DFT results

crystal  space group  system  functional  remark  E_surf [J/m2]  measured
Li16Ta15SbO48(110) surface  Cm  -  r2SCAN  may be polar  1.24  -
Lu6Al2C  P4/mmm  (111) surface  r2SCAN+rVV10  -  1.58  -
Cd2TiO4(210) surface  Fd-3m  -  r2SCAN  -  1.12  -
SrAl4(101) surface  I4/mmm  -  r2SCAN  -  0.90  -
Zn8GaSi7Sb16(211) surface  I-4  -  r2SCAN  -  0.71  -
Rb3NbTe2Se2  Fmm2  (110) surface  r2SCAN+rVV10  -  0.26  -
CaAu2Si(021) surface  Cmcm  -  r2SCAN  -  0.86  -
C2H6N4S2(100) surface  C2/c  -  r2SCAN+rVV10  -  0.26  -
Ti3PtC(11-23) surface  R-3c  -  r2SCAN  -  2.59  -
Ti6In2N(112) surface  P4/mmm  -  r2SCAN  -  1.74  -
defect pyrochlore CsW2O6(210) surface  -  -  r2SCAN  -  0.63  -
MgAlCrS4(001) surface  Imma  -  r2SCAN  may be polar  0.96  -
Cr  Im-3m  (211) surface  r2SCAN  -  2.94  Cr (Im-3m): mean surface energy = 2.3 J/m² (solid-vapor, at the melting point)
Eu11Zn6Sb12(100) surface  C2/m  -  r2SCAN+rVV10  -  0.73  -
Ti3Nb13(010) surface  Amm2  -  r2SCAN  -  2.14  -
LuNi4B(10-11) surface  P6/mmm  NSP calculation  RPBE  -  1.82  -
HfZrNiP(012) surface  P2_1/m  NSP calculation  r2SCAN  -  1.75  -
Hg2BeTe3(22-1) surface  Cc  -  r2SCAN+rVV10  -  0.40  -
Ca16Ge15O46(CO2)  P-1  (-111)-oriented surface  r2SCAN  -  0.96  -
ZnInAlO4(110) surface  Cmcm  -  r2SCAN  -  1.16  -
Sc8MgTi9B36(10-14) surface  R-3m  -  r2SCAN  -  3.21  -
YNbSi(001) surface  P4/nmm  -  PBEsol  -  0.97  -
kesterite Cu2ZnSnSe4(123) surface  -  -  r2SCAN+rVV10  -  0.61  -
Rh2Si(110) surface  I4/mcm  -  r2SCAN  -  2.13  -
D019 Mn3Ga  P63/mmc  (20-21) surface  r2SCAN  -  1.47  -
Ti5Si3B(21-30) surface  P6_3/mcm  -  r2SCAN  -  2.26  -
MgBeSn2As4  I-42m  (102) surface  r2SCAN+rVV10  -  0.84  -
K2Cu2SnTe4  Fmm2  (010) surface  r2SCAN+rVV10  -  0.33  -
CaNi6Zn6  Immm  (001) surface, no spin  r2SCAN  -  1.49  -
NbNiAl  Amm2  (100) surface  r2SCAN  -  2.21  -
MnGa7Al24N32(-111) surface  Cm  -  r2SCAN  -  2.29  -
LiPbInO4(011) surface  Imma  -  r2SCAN+rVV10  -  1.26  -